First-principles data

CO on bare θ-phase TaN(0001) terminating in Ta, molecularly adsorbed at 1.12 per nm² by RPBE (remark: the surface is metastable, as it has a lower form) -> shortest C-Ta bond length between adsorbate and surface 2.01 Å